First-principles data

Compound	Symmetry	Functional	Result
BiNiPuO6	P-31c	r²SCAN+U shifted to the HSE06 gap	ordinary-ray index of refraction at a wavelength of 589 nm 3.25; refractive index along the c axis at 589 nm 3.45
tetragonal La2Ir3PtGe4	P-4m2	r2SCAN meta-GGA	Bader volume averaged over La sites 20.3 Å³; Bader volume averaged over Ir sites 22.4 Å³; Bader volume averaged over Pt sites 21.6 Å³; Bader volume averaged over Ge sites 14.9 Å³